Calculated properties

DFT (LDA) gives face-centered cubic Ir a density of states within about 0.4 eV of the Fermi energy of 0.906 states/eV per atom.